Calculated properties

At the DFT-PBEsol level, the (100) surface of ZnSnO3 in C2/m (19.0 Å film) shows a valence band maximum below the vacuum level of 6.10 eV.
According to DFT (LDA), the (11-20) surface of SnGeSeTe in R3m (8.4 Å film) has a valence band maximum below the vacuum level of 4.84 eV.